DFT results

| formula | theory | remark | adatom adsorption energy at the lower step edge, referenced to the isolated atom (negative if bound) [eV] |
|---|---|---|---|
| single Zr atom adsorbed at a close-packed step of Rh(100) | RPBE | the same calculation in r2SCAN+rVV10 missed its lab check on metal adatoms | -7.887 |